Simulation summary

MoS2, recoiling S atom, 2H polytype, bonded to 3 Mo, 150-atom cell at 0 K, at r2SCAN+rVV10's lattice, kicked about 3° off [10-10], 65° from pointing at a bonded neighbour, on a line that passes 1.4 Å from the Mo atom 3.7 Å ahead, one trajectory after a recoil of 15.7 eV
functional: r²SCAN molecular dynamics
potential energy over the perfect crystal's (at 442.45 fs): 9.48 eV